{"compound": "L10 PdZn", "space_group": "P4/mmm", "system": "(110) surface", "method": "r2SCAN", "work function Φ [eV]": 4.40}
{"compound": "hexagonal LaPdBi", "space_group": "P63/mmc, #194", "system": "(10-12) face", "method": "r²SCAN+rVV10", "work function Φ [eV]": 3.48}
{"compound": "tetragonal Y2Tc", "space_group": "I4/mcm, #140", "system": "(1 0 0) face", "method": "PBE", "work function Φ [eV]": 2.42}
{"compound": "cubic Li2RhPb", "space_group": "F-43m, #216", "system": "(1 1 0) face", "method": "r²SCAN+rVV10", "work function Φ [eV]": 3.92}
{"compound": "hexagonal SrCu2", "space_group": "P6/mmm, #191", "system": "(10-11) face", "method": "PBE", "work function Φ [eV]": 3.08}
{"compound": "orthorhombic LaSi (lanthanum monosilicide)", "space_group": "Cmcm, #63", "system": "(0 1 0) face", "method": "r2SCAN", "work function Φ [eV]": 2.22}
{"compound": "LiIr2Al", "space_group": "Fm-3m", "system": "(110) surface", "method": "r2SCAN", "work function Φ [eV]": 4.35}
{"compound": "Ba2Rh", "space_group": "Fm-3m", "system": "(311) surface", "method": "r²SCAN+rVV10", "work function Φ [eV]": 2.37}
{"compound": "ThCr2Si2-type BaPd2As2", "space_group": "I4/mmm, #139", "system": "(1 1 2) face", "method": "r2SCAN", "work function Φ [eV]": 3.53}
{"compound": "trigonal SrThRu4", "space_group": "P-3m1, #164", "system": "(0001) face", "method": "PBE", "work function Φ [eV]": 2.20}
{"compound": "orthorhombic Yb3SiO", "space_group": "Pnma, #62", "system": "(1 0 0) face", "method": "r²SCAN+rVV10", "work function Φ [eV]": 2.71}
{"compound": "hexagonal BaLa2Au3Si3", "space_group": "P-6m2, #187", "system": "(0001) face", "method": "PBE", "work function Φ [eV]": 1.46}
{"compound": "monoclinic Sr2Ir2Al", "space_group": "C2/c, #15", "system": "(1 1 0) face", "method": "PBE", "work function Φ [eV]": 2.43}
{"compound": "cubic LuAcAg2", "space_group": "Fm-3m, #225", "system": "(1 1 0) face", "method": "r2SCAN", "work function Φ [eV]": 2.93}
{"compound": "monoclinic AcPt2Sn2", "space_group": "C2/m, #12", "system": "(5 1 -1) face", "method": "r2SCAN", "work function Φ [eV]": 3.94}
{"compound": "tetragonal ScPdAs", "space_group": "P4/nmm, #129", "system": "(0 0 1) face", "method": "r²SCAN+rVV10", "work function Φ [eV]": 3.16}